When Al3Hf3NiPd2 (P-62m, No. 189) is calculated with DFT-r2SCAN, the magnetic moment is 0.00 μB per atom. We ran DFT-r2SCAN on SrPt2In3 (P6/mmm) and found that its magnetic moment is 0.00 μB per atom.